| formula | space group | case | method | c-axis resistivity–mean free path product [10⁻¹⁶ Ω m²] |
|---|---|---|---|---|
| BaPt3B2 | P6/mmm | on the lattice of BaRh3B2 | DFT (r2SCAN) | 9.859 |
| tetragonal MgZrAg | P4/nmm | - | DFT (r2SCAN) | 19.46 |
| tetragonal YAu2In2 | I4/mmm | - | DFT-PBEsol | 19.28 |
| Mg3AuAg2 | P4/mmm | - | DFT (r2SCAN) | 10.92 |